r²SCAN, against HSE06's band edges run on β-magnesium molybdate, sodium interstitial finished: EC − ED = 1.53 eV, deepest defect level measured from the nearest band edge = 1.53 eV
r²SCAN, against HSE06's band edges run on ilmenite-type magnesium metastannate (R-3, rhombohedral), tin-site palladium finished: EC − ED = 3.61 eV, acceptor ionisation energy (EA − EV) = 3.67 eV, deepest defect level measured from the nearest band edge = 0.90 eV
r²SCAN+rVV10, against HSE06's band edges run on CuAu-type In0.5Ga0.5As, indium-site palladium finished: EC − ED = 0.59 eV, acceptor ionisation energy (EA − EV) = 0.56 eV, deepest defect level measured from the nearest band edge = 0.14 eV
r²SCAN, against HSE06's band edges run on Ge2SiO6 (Ibam, orthorhombic), silicon on the germanium site finished: EC − ED = 5.15 eV, deepest defect level measured from the nearest band edge = 0.76 eV
r²SCAN+rVV10, against HSE06's band edges run on rhombohedral C60 polymer (carbon) (R-3m, rhombohedral), substitutional molybdenum atom finished: EC − ED = 0.58 eV, deepest defect level measured from the nearest band edge = 0.58 eV, peak emission energy Eem of the defect = 0.68 eV, classical capture barrier height in the configuration coordinate diagram = 1.88 eV
r²SCAN, against HSE06's band edges run on Ca2Ge7O16 (P-4b2, tetragonal), calcium vacancy finished: EC − ED = 4.13 eV, deepest defect level measured from the nearest band edge = 2.01 eV
r²SCAN+rVV10, against HSE06's band edges run on ordered GeSe0.25S0.75 (P-1, triclinic), sulfur-site arsenic finished: EC − ED = 1.50 eV, acceptor ionisation energy (EA − EV) = 0.14 eV, deepest defect level measured from the nearest band edge = 0.14 eV
r²SCAN, against HSE06's band edges run on TiSnO4 (Cmmm), Mn on Ti's site finished: EC − ED = 3.32 eV, acceptor ionisation energy (EA − EV) = 2.50 eV, deepest defect level measured from the nearest band edge = 0.90 eV
r²SCAN, against HSE06's band edges run on alpha-YDS, yttrium-site vanadium finished: EC − ED = 4.61 eV, acceptor ionisation energy (EA − EV) = 3.64 eV, deepest defect level measured from the nearest band edge = 2.90 eV
r²SCAN, against HSE06's band edges run on ordered Hg0.25Zn0.75S (Pmn21, orthorhombic), zinc-site potassium finished: EC − ED = 1.73 eV, acceptor ionisation energy (EA − EV) = 0.69 eV, deepest defect level measured from the nearest band edge = 0.69 eV
a hydrogen-like model (on r²SCAN's band mass) run on bismuth oxysulphide (Pnnm, orthorhombic), bismuth-site silicon (remark: a hydrogen-like estimate) finished: EC − ED = 0.00 eV
r²SCAN, against HSE06's band edges run on Sr2Si5N8 (Pmn21, orthorhombic), gold interstitial finished: EC − ED = 2.18 eV, deepest defect level measured from the nearest band edge = 2.18 eV, acceptor ionisation energy (EA − EV) = 2.50 eV
r²SCAN, against HSE06's band edges run on Ta6Ca4O19 (I23, cubic), tantalum-site molybdenum finished: EC − ED = 1.30 eV, acceptor ionisation energy (EA − EV) = 3.45 eV, deepest defect level measured from the nearest band edge = 1.30 eV
r²SCAN, against HSE06's band edges run on orthorhombic GeS2 (Fdd2), interstitial Mg (remark: relaxed again to a c axis 8% longer than its try's) finished: EC − ED = 1.77 eV, deepest defect level measured from the nearest band edge = 1.77 eV
r²SCAN, against HSE06's band edges run on iridarsenite (iridium diarsenide) (P21/c, monoclinic), hydrogen interstitial finished: EC − ED = 0.09 eV, deepest defect level measured from the nearest band edge = 0.09 eV, acceptor ionisation energy (EA − EV) = 1.26 eV, formation energy of H_i⁺ at the VBM = 1.10 eV
r²SCAN, against HSE06's band edges run on rhombohedral AlBiO3, lithium interstitial finished: EC − ED = 0.14 eV, acceptor ionisation energy (EA − EV) = 4.00 eV, deepest defect level measured from the nearest band edge = 0.14 eV
a hydrogen-like model (on r²SCAN+rVV10's band mass) run on ordered InAs0.75P0.25 (Pmm2, orthorhombic), gallium interstitial (remark: a hydrogen-like estimate) finished: EC − ED = 0.00 eV
r²SCAN, against HSE06's band edges run on Sn3Ti2O10 (Cmm2, orthorhombic), titanium-site rhodium finished: EC − ED = 2.28 eV, acceptor ionisation energy (EA − EV) = 1.94 eV, deepest defect level measured from the nearest band edge = 1.65 eV
r²SCAN+rVV10, against HSE06's band edges run on BeGeSb2 (I-42d, tetragonal), fluorine interstitial finished: EC − ED = 0.24 eV, acceptor ionisation energy (EA − EV) = 0.27 eV, deepest defect level measured from the nearest band edge = 0.24 eV
r²SCAN, against HSE06's band edges run on calciotantite (Ta4CaO11), calcium-site silver finished: EC − ED = 4.07 eV, acceptor ionisation energy (EA − EV) = 1.67 eV, deepest defect level measured from the nearest band edge = 1.67 eV
r²SCAN, against HSE06's band edges run on In6MoO12 (R-3), Ca on In's site finished: EC − ED = 2.38 eV, deepest defect level measured from the nearest band edge = 1.29 eV, Ca acceptor ionization energy = 1.29 eV
r²SCAN+rVV10, against HSE06's band edges run on AsS2 (P21, monoclinic), sulfur-site phosphorus finished: EC − ED = 1.40 eV, acceptor ionisation energy (EA − EV) = 0.68 eV, deepest defect level measured from the nearest band edge = 0.68 eV
a hydrogen-like model (on r²SCAN's band mass) run on orthorhombic inverse perovskite Ca3GeO (Pnma, orthorhombic), oxygen-site chlorine (remark: a hydrogen-like estimate) finished: EC − ED = 0.00 eV, deepest defect level measured from the nearest band edge = 0.00 eV
r²SCAN+rVV10, against HSE06's band edges run on MgIn2SnAs4 (I-42m), Ti on Mg's site finished: EC − ED = 0.04 eV, deepest defect level measured from the nearest band edge = 0.18 eV